Q: What does r²SCAN+rVV10 give for the band of the bend of CH bonded to two C and Hf (mixed with the C-C stretch of CH bonded to two C and Hf; the 3rd highest in wavenumber of 5 such; 8 modes per cell) at the reacting site after the step O-Hf(C5H5)2Cl* + H2O → O-Hf(C5H5)2(OH)* + HCl (earlier: HfCp2Cl2 binds at O-H and loses Cl as HCl) on α-cristobalite SiO2(101) with 4.9 single silanols per nm² (1.6 nm² cell) (remark: not checked against measurements; the product may have lower forms)?
A: The integrated IR absorption intensity per cell, polarised along the surface normal is 91 km/mol.

Task: estimate the r²SCAN+rVV10 result for the band of the O-H stretch of OH bonded to Si (3 modes per cell) at the reacting site after the step O-H* + HfCl4 → O-HfCl3* + HCl on Si(111), with one OH on each top Si atom (1.2 nm² cell) (remark: not checked against measurements; an idealized termination; the product may have lower forms).
Answer: integrated IR absorption intensity per cell, polarised along the surface normal 50 km/mol